Computed values

crystal, space group, case, functional, remark, base-10 logarithm of the number of vacancies per host atom needed to bind half of the oxygen atoms at 100 °C, base-10 logarithm of the number of vacancies per host atom needed to bind half of the oxygen atoms at 400 °C, base-10 logarithm of the number of vacancies per host atom needed to bind half of the oxygen atoms at 800 °C
RuAl, Pm-3m, O trapped at a vacancy of Ru, PBEsol on rescaled r2SCAN geometries, not checked against measurements, -13.8, -8.0, -5.4
titanium trialuminide (TiAl3), No. 139, O bound to the Ti vacancy, RPBE on rescaled r2SCAN geometries, not checked against measurements, -13.8, -7.9, -5.1
dinickel silicide (Ni2Si), No. 62, O bound to the Si vacancy, r2SCAN+rVV10 on rescaled r2SCAN geometries, not checked against measurements, -10.6, -6.0, -3.9
tantalum mononitride (TaN), No. 189, "O bound to the Ta vacancy, energetically preferred site on the Ta sublattice", DFT-r2SCAN, not checked against measurements, -4.2, -2.7, -2.1